Computed values

We ran optB86b-vdW on a parallel bilayer of GaSe-type AlSe on GaSe in AbbA AbbA stacking (site order bottom to top, uppercase = anion, coherently strained layers) (remark: not checked against measurements; sensitive to the choice of valence shells) and found that its sliding energy measured from the AbbA BccB registry is 67.42 meV per unit cell and its van der Waals gap (distance between facing atomic planes) is 3.858 Å.